[r2SCAN meta-GGA] interstitial O at the asymmetric 52.2° grain boundary (3 -4 0)/(2 -11 10) (Σ75) in bcc W, site ranked 83 of 117 from the most stable by a learned potential, 0.66 solute atoms per nm² (remark: not checked against measurements): segregation energy, E_seg = E(segregated) − E(most stable site in bulk W) = -1.00 eV